Simulation summary

[PBEsol] F2 Mn1 Sn2 Te2 (space group P-4m2): volume per atom = 22 Å^3/atom
[PBEsol] Al2 La1 Lu1 O6 (space group P4/mmm): hole eff. mass (directional harmonic avg.) = 0.804 m_0
[r2SCAN+rVV10] Ag2 Au1 Ga6 Ni3 Pd3 (space group R3): electronic density of states near the Fermi level (within about 0.4 eV) = 0.452 states/eV per atom
[HSE12] Ag1 Ni7 (space group Fm-3m), on the lattice of Cu7Ag: calculated band gap = 0.0 eV
[r²SCAN] C3 Cr1 Ta1 W2 (space group R3m), on the lattice of TaNbW2C3: electronic density of states near the Fermi level (within about 0.2 eV) = 0.645 states/eV per atom
[PET-MAD-S 1.6 (machine-learned potential)] Ag5Li3 (space group P4/mmm), at 9 GPa: volume per atom = 15 Å^3/atom
[EAM (force field)] Cu5 Pt1 Ta1 Ti1 (space group Pmm2) (remark: without LO-TO splitting): ω_max(Γ) = 285 cm-1
[LDA] Cu2 Ge1 S2 Se1 (space group Cc): volume per atom = 19 Å^3/atom
[HSE06] Be2 Ni1 O6 Pd1 (space group R3): theoretical density = 4.971 g/cc, nearest-neighbor distance averaged over all atoms = 1.655 Å, length of lattice vector a = 4.747 Å, c = 14.33 Å, average Be-site bond length (6 nearest neighbors) = 2.156 Å
[r²SCAN] Cd5 Mg1 Te7 Zn1 (space group R3m), +1% uniaxial strain along [11-20]: average lateral strain = -0.334 %
[r2SCAN+D3(BJ)] Nb2 Pd1 Se6 (space group C2/m), -1.5% biaxial strain in the (100) plane: length of lattice vector a = 12.54 Å, lattice parameter b = 3.330 Å, c = 10.28 Å, theoretical density = 6.544 g/cc, nearest-neighbor distance averaged over all atoms = 2.522 Å, shortest Se–neighbor distance in the first coordination shell = 2.449 Å
[PBEsol] Al2 O6 Pb1 Zr1 (space group R32): ΔE_f = -2.6 eV per atom
[r²SCAN] W (space group Fd-3m): theoretical density = 18.38 g/cc, nearest-neighbor distance averaged over all atoms = 2.752 Å, length of lattice vector a = 7.359 Å, mean radius of the first coordination shell around the tungsten site = 2.878 Å; vs expt.: W (Im-3m): density 19.3 g/cm³ (bulk)
[HSE12s+SOC] Sc6AsP2Sb3 (space group C2/m): calculated band gap = 0.0 eV
[r²SCAN] Bi1 Cu4 In3 (space group Cm): electronic density of states near the Fermi level (within about 0.4 eV) = 0.333 states/eV per atom, energy relative to the ordered Pmm2 structure = -7.086 meV atom⁻¹
[LDA (VWN)] N1 Te1 U1 (space group P4/nmm): total magnetic moment per atom = 0.3 μ_B/atom